compound  space group  case  functional  lattice thermal conductivity along c at 300 K by the Boltzmann equation in r2SCAN [W/(m K)]
AcHO  R-3m  temperature: 300  r²SCAN  12.29